{"compound": "amorphous InGaZnO4", "system": "O atom (bonded to 3 Ga; 3.94 Å from the defect) at an O vacancy (charge 0; the missing O was bonded to 2 Ga and 1 Zn; nearest metals Ga at 1.1 Å, Zn at 2.1 Å, Ga at 2.8 Å, Ga at 3.0 Å and Ga at 3.2 Å)", "method": "LAK on r2SCAN geometries", "remark": "such values missed their lab check; a learned potential made the glass", "quadrupole coupling C_Q of ¹⁷O [MHz]": 5.87}
{"compound": "amorphous gallium zinc oxide with an atomic Ga:Zn ratio of 1:2", "system": "O atom (bonded to 2 Ga and 1 Zn; to 2 Ga and 2 Zn without the defect; 2.93 Å from the defect) at an O vacancy holding two H (charge 0; as two H on metals; the missing O was bonded to 2 Ga and 1 Zn; nearest metals Ga at 1.8 Å, Zn at 2.0 Å, Zn at 2.5 Å, Zn at 2.6 Å and Zn at 3.5 Å)", "method": "r²SCAN", "remark": "such values missed their lab check; a learned potential made the glass; includes a lasting rearrangement of the glass", "quadrupole coupling C_Q of ¹⁷O [MHz]": 4.29, "field-gradient asymmetry η": 0.56}
{"compound": "amorphous In-Ga-Zn-O (In:Ga:Zn = 1:3:6)", "system": "O atom (bonded to 3 Ga at 1.91 Å), defect-free, quenched sample 3", "method": "LAK on r2SCAN geometries", "remark": "such values missed their lab check; a learned potential made the glass", "quadrupole coupling C_Q of ¹⁷O [MHz]": 5.12}
{"compound": "amorphous In-Zn oxide (In:Zn = 1:1)", "system": "O atom (bonded to 3 In and 1 Zn; 3.85 Å from the defect) at interstitial H (charge +1; as a hydroxyl; nearest metals In at 2.6 Å, Zn at 2.6 Å, In at 2.7 Å, In at 2.9 Å and In at 3.0 Å)", "method": "r²SCAN", "remark": "such values missed their lab check; a learned potential made the glass; includes a lasting rearrangement of the glass", "quadrupole coupling C_Q of ¹⁷O [MHz]": -2.02, "field-gradient asymmetry η": 0.45}
{"compound": "amorphous In-Ga-Zn oxide (In:Ga:Zn = 4:1:1)", "system": "O atom (bonded to 3 In and 1 Zn; 2.62 Å from the defect) at an O vacancy holding one H (charge +1; as H on metal; the missing O was bonded to 3 In and 1 Ga; nearest metals In at 2.1 Å, Ga at 2.2 Å, In at 2.3 Å, In at 2.7 Å and Zn at 3.0 Å)", "method": "LAK on r2SCAN geometries", "remark": "such values missed their lab check; a learned potential made the glass", "quadrupole coupling C_Q of ¹⁷O [MHz]": 2.88}
{"compound": "amorphous In-Ga oxide (In:Ga = 1:1)", "system": "O atom (bonded to 2 In and 1 Ga; 3.91 Å from the defect) at an O vacancy holding two H (charge 0; as two H on metals; the missing O was bonded to 1 In and 2 Ga; nearest metals Ga at 1.9 Å, Ga at 2.0 Å, In at 2.2 Å, In at 3.2 Å and Ga at 3.2 Å)", "method": "HSE06 on r2SCAN geometries", "remark": "such values missed their lab check; a learned potential made the glass", "quadrupole coupling C_Q of ¹⁷O [MHz]": 5.30}
{"compound": "amorphous In-Ga-Zn-O (In:Ga:Zn = 3:1:2)", "system": "O atom (bonded to 1 In, 1 Ga and 2 Zn at 1.91 to 2.14 Å), defect-free, quenched sample 6", "method": "HSE06 on r2SCAN geometries", "remark": "such values missed their lab check; a learned potential made the glass", "quadrupole coupling C_Q of ¹⁷O [MHz]": 3.29}
{"compound": "amorphous In-Ga-Zn-O (In:Ga:Zn = 1:1:2)", "system": "O atom (bonded to 1 Ga and 2 Zn; to 1 Ga and 3 Zn without the defect; 2.71 Å from the defect) at an O vacancy (charge +2; the missing O was bonded to 1 Ga and 2 Zn; nearest metals Zn at 1.9 Å, Zn at 2.1 Å, Ga at 2.6 Å, Ga at 3.1 Å and Zn at 3.2 Å)", "method": "LAK on r2SCAN geometries", "remark": "such values missed their lab check; a learned potential made the glass", "quadrupole coupling C_Q of ¹⁷O [MHz]": -2.89}